Simulation summary

When a defect pair of a substitutional As impurity at the Te site and a Te monovacancy (AsTe–VTe) in zincblende cadmium telluride (space group F-43m) (charge +1) is calculated with DFT-r2SCAN (remark: such values missed their lab check, which had only other elements), the ΔEB(Cd 3d) w.r.t. perfect bulk (initial-state approx., 1 atom, 2.0 Å from defect center) is 0.22 eV, the Cd 3d ΔBE (initial state, defective minus perfect crystal, 2-atom average at 3.5 Å from the defect center) is -0.07 eV, the Te 3d ΔBE (initial state, defective minus perfect crystal, 2-atom average at 4.0 Å from the defect center) is 0.29 eV, the Cd 3d ΔBE (initial state, defective minus perfect crystal, 2-atom average at 4.2 Å from the defect center) is 0.65 eV, the ΔEB(Cd 3d) w.r.t. perfect bulk (initial-state approx., 1 atom, 4.7 Å from defect center) is -0.15 eV and the ΔEB(Te 3d) w.r.t. perfect bulk (initial-state approx., 1 atom, 5.2 Å from defect center) is 0.12 eV.